Ta (Im-3m), B(i) center | PBEsol + defect scattering theory | specific residual resistivity (dilute limit) 5.51 μΩ cm per at.%
a Si dangling bond (backed by one Ge, one O and one Si) near the interface of HfO2/SiO2 on Si0.5Ge0.5(001) strained to Si, 0.7 Å into the Si0.5Ge0.5 from interface 1, the upper (001) face of Si0.5Ge0.5 against SiO2, total charge 0, reaction: Si• + H2 → Si-H + H | DFT-HSE06 (remark: one path at one site in one model; the released atom ends up bonded, not free; this method missed its lab check) | initial-state energy, EIS, with the lone neutral dangling bond and H2 in the gas phase as the energy zero 0.14 eV | energy of the transition state with respect to the neutral dangling bond plus free H2 1.04 eV | final-state energy relative to the isolated neutral dangling bond and gas-phase H2 0.32 eV | ΔE(∞), reactants and products each at infinite separation 1.01 eV
elementary step Si2Cl6_ad → 2 SiCl3_ad on Si-terminated TaSi2(10-12) | r2SCAN+rVV10//rev-vdW-DF2 (remark: the same calculation in rev-vdW-DF2 missed its lab check; a lower path, on which other bonds change too, may exist; DFT didn't follow the whole path) | activation barrier relative to the adsorbed reactant 0.92 eV | Ea,app (from the gas-phase reactant) 0.37 eV
Si0.5Ge0.5(100)-(2×1) with its dimer atoms each bearing one F, etch step F2(g) → F (on a further Ge) + F (on its neighbour Si and the site's own Ge), with the surface's Si-Ge (the named bond) parted (the first reaction of F2 near the Ge-Si back bond of (*Si)2(*SiF)GeF), at a site where one Si atom starts bonded to Si at 2.35, Ge at 2.39, Ge at 2.40, Ge at 2.40 Å, 1.22 nm² cell | transition-state theory on r2SCAN+rVV10 (remark: this method missed its lab check on barriers; another bond may react more easily; one random arrangement of the alloy) | base-10 logarithm of the forward rate per unoccupied site in s⁻¹, from the gas at 1 Torr, 600 °C 4.4
amorphous-phase ZrO2, one H2 molecule, at the bottleneck of one simulation cell, centered 1.32 Å from the nearest atom of the unperturbed glass, shortest guest–host contact H···O 1.65 Å | transition-state theory on r2SCAN+rVV10 (remark: not checked against measurements; a learned potential made the glass; bonds of the glass change; for the intact gas, which may also react with the glass; the gas reacts beyond the saddle; a lower path may be missing; uncertain by an order of magnitude or more; a real film may be far more permeable) | log10 P at 25 °C for that cell (dilute-gas permeability P in mol/(m·s·Pa)) -53.9 | log10 P at 200 °C for that cell (dilute-gas permeability P in mol/(m·s·Pa)) -39.0 | log10 P at 400 °C for that cell (dilute-gas permeability P in mol/(m·s·Pa)) -31.4
the reaction Al(N(CH3)3)* → Al* + N(CH3)3* on Cu(111) | harmonic transition-state theory on optB88-vdW//rev-vdW-DF2 (remark: the same calculation in rev-vdW-DF2 missed its lab check on barriers) | log10(kf/s⁻¹) at 200 °C 5.9 | log10(kf/s⁻¹) at 300 °C 7.2 | log10(kf/s⁻¹) at 400 °C 8.1 | common logarithm of the rate constant of the back reaction in s⁻¹ per site, at 300 °C and unit coverages 10.0
low-density non-crystalline InGaZnO4 (mass density 5.24 g/cm³), Ga atom (with a share of the trapped electrons; neighbours O at 1.87, 1.89 and 1.92 Å; nearest metal Zn at 2.46 Å; 3.07 Å from the defect) at interstitial H (charge -1; as a hydroxyl; nearest metals Zn at 2.7 Å, In at 2.7 Å, Ga at 3.0 Å, Ga at 3.1 Å and In at 3.2 Å) | DFT-r2SCAN (remark: not checked against measurements; a learned potential made the glass; metals trap two of the electrons, and in HSE06 such forms are almost never as stable as charge +1; includes a lasting rearrangement of the glass; without the cell's charged background, about 0.2 eV higher per unit of positive charge; with the core hole its sign may differ) | initial-state Ga 1s core-level binding energy shift relative to the Ga average in the defect-free film 0.35 eV | initial-state gallium 1s core-electron binding energy minus that of the same atom without the defect 0.46 eV
a-SiO2 with a surface OH coverage of 4.1 per nm², reaction Hthd → thd* + H* (by O-H scission, opening one of the surface's Si-O bonds; Hthd = 2,2,6,6-tetramethyl-3,5-heptanedione (enol)), A = 1.45 nm², P = 10 Pa | transition-state theory on r2SCAN+rVV10 (remark: this method missed its lab check on sticking probabilities; one patch of a glass that a learned potential made; the slab has a lower form; with estimated vibrations) | log10 of the pre-exponential factor for the reaction from the adsorbed state in s⁻¹ at 250 °C 12.0 | log10 of the rate constant from the adsorbed state in s⁻¹ at 250 °C -1.1
gas-phase reaction ZnMe(NHEt) → ZnMe(NH2) + C2H4 | ωB97M(2)//PBE0-D3(BJ) (remark: not checked against measurements) | reaction enthalpy at 298 K 62.9 kJ mol⁻¹
amorphous In-Ga-Zn-O (In:Ga:Zn = 2:2:1), O atom (bonded to 1 Ga and 3 Zn; 3.48 Å from the defect) at interstitial H (charge -1; as H on metal; nearest metals Ga at 1.6 Å, Ga at 2.4 Å, Zn at 2.5 Å, Zn at 3.0 Å and In at 3.5 Å) | DFT-r2SCAN (remark: not checked against measurements; a learned potential made the glass; usually not the lowest form at this charge; includes a lasting rearrangement of the glass; without the cell's charged background, about 0.2 eV higher per unit of positive charge; with the core hole its sign may differ) | initial-state O 1s core-level binding energy shift relative to the O average in the defect-free film -0.42 eV | initial-state oxygen 1s core-electron binding energy minus that of the same atom without the defect -0.40 eV
amorphous Si3N4 film surface with NH2 and NH site densities of 4.3 and 4.3 nm⁻², respectively, reaction N-H* + Hf(MeCp)2Me(OMe) → N-Hf(MeCp)2Me* + MeOH (Hf(MeCp)2Me(OMe) = methoxo(methyl)bis(methylcyclopentadienyl)hafnium), simulation cell cross-section 1.16 nm² | r2SCAN+rVV10 (remark: not checked against measurements; its edge-sharing tetrahedra may be unusually reactive; one patch of a glass that a learned potential made; the slab has a lower form) | reaction energy before product desorption, relative to the separated reactants -0.44 eV | overall reaction energy, separated reactants to separated products -0.12 eV | energy cost of desorbing the volatile by-product 0.32 eV
NiSi2 (Fm-3m), free-standing 1.26 nm thick (100) film, 9 atomic layers, Si-terminated on both sides, T = 300 K, transport along [011] | DFT-r2SCAN (remark: not checked against measurements) | G_ball/W (ΔEF = -0.2 eV) 11.1 G₀/nm | G_ball/W (ΔEF = -0.1 eV) 10.8 G₀/nm | G_ball/W (ΔEF = +0.1 eV) 11.7 G₀/nm | G_ball/W (ΔEF = +0.2 eV) 11.3 G₀/nm
Al2Ti (Cmmm), Al on Ti's site paired with one Ti vacancy, with lattice parameters ordered a < b | PBEsol + transition-state theory with r2SCAN vibrations (remark: the same calculation in r2SCAN missed its lab check on diffusion in compounds; may not be converged with the cell's size) | log₁₀ of the defect's own diffusivity parallel to b (cm²/s, not multiplied by defect concentration) at 300 °C -23.1
gaseous AlOF, name: fluorooxoaluminium | ωB97X-D3(BJ) | zero-point energy 0.148 eV
(Mg, Ti) co-doped layered hexagonal AlN with 8.33% Mg and 8.33% Ti on the cation sites, layers held flat, εxx = εyy = -3% referred to the wurtzite phase's (0001) plane, one SQS realization, Al40Mg4Ti4N48 | r2SCAN+rVV10 | effective coordination number of Al 3.2 | mean bond length of aluminum atoms 1.766 Å | effective coordination number of Mg 3.4 | mean bond length of magnesium atoms 1.888 Å | effective coordination number of Ti 3.5 | mean bond length of titanium atoms 1.836 Å
borophosphosilicate glass with three B and two P to 14 Si (modelled as Si28B6P4O75), one He atom, at one cell's lowest site, centred 2.92 Å from the nearest atom of the undisturbed glass, closest contact He to O 2.94 Å | r2SCAN+rVV10 (remark: not checked against measurements; the glass is a bond-switching model) | dissolution energy (referenced to the free gas, negative if favorable) -0.04 eV | change in zero-point energy on dissolution 0.02 eV
AlN, B(Al) center, overall spin moment 1 μB when the defect charge is +1, 0 μB when it is 0 | DFT-HSE06 | configuration coordinate displacement ΔQ for the +1/0 transition 3.09 amu^½ Å | maximum atomic displacement between charge states +1 and 0 0.51 Å
dissociative attachment process e + SiHClBr2 → Cl⁻ + SiHBr2 in the gas phase | CCSD(T)//ωB97X-D3(BJ) (remark: not checked against measurements) | thermodynamic threshold (T = 0 K) 1.09 eV
free-standing (010) slab of polar orthorhombic (Pca21) Hf0.5Zr0.5O2 with 6 cation layers, polar c axis, layer-by-layer Hf/Zr ordering, 3 adsorbed H2O per face per 27 Å² surface unit cell | LDA on r2SCAN+rVV10 geometries (remark: not checked against measurements) | relative energy ΔE taking the bulk m-phase (P21/c) and isolated H2O at 0 K as zero -224.4 meV per cation | parent-crystal ΔE vs. bulk monoclinic (P21/c) 43.3 meV per cation
reactant complex of the gas-phase reaction Ru(tmm)(CO)2 + Si(CH3)(OSiH3)3 → Ru(Si(OSiH3)3)(CH3)(tmm)(CO)2, singlet; second reactant: a molecular model of a methyl; surface modeled: a low-k organosilicate; tmm: trimethylenemethane | ωB97X-D3(BJ) | distance between the Si and C atoms whose bond is broken in the reaction 1.84 Å | Mayer bond order of the reaction's scissile Si–C bond 1.22 | r(Ru–Si) for the bond made in the reaction 4.15 Å | Ru–Si Mayer BO (bond made in the reaction) 0.00 | r(Ru–C) for the bond made in the reaction 4.45 Å | Ru–C Mayer BO (bond made in the reaction) 0.00
the reaction C2H4* → CH2CH* + H* on Rh(111) precovered with 6.0 CH3C per nm², 1.01 nm² cell | r2SCAN+rVV10//rev-vdW-DF2 (remark: the same calculation in rev-vdW-DF2 missed its lab check on clean surfaces' barriers; any barrier to entering the layer is left out; the slab's lower magnetic state isn't used) | Ea,app (from the gas-phase reactant) -0.57 eV
N dopant at the O site of amorphous Ga-Zn-O with cation ratio Ga:Zn = 2:1, on a threefold-coordinated O site with Ga neighbors at 1.86, 1.92 and 2.02 Å in the pristine host | HISS (remark: a learned potential made the glass; not checked against measurements, and a related check on crystals missed; a single hole may be bound too weakly; one site in one model; includes a lasting rearrangement of the glass) | donor ionization energy (+/0) 2.12 eV | trap level Et − Ev (+/0) 1.58 eV
SiH2F adsorbed on the Mo (110) facet | RPBE//rev-vdW-DF2 (remark: the same calculation in rev-vdW-DF2 missed its lab check) | formation energy relative to HF(g), SiH4(g) and H2(g) -2.62 eV
rearranged form of fluorinated wurtzite ZnO(10-10), with F, 1.34 nm^2 surface supercell | HSE06//r2SCAN+rVV10 | valence-band maximum (VBM) of the upper half-slab on the absolute vacuum scale -8.47 eV | lowest empty level of the top half of the slab, measured from vacuum -5.35 eV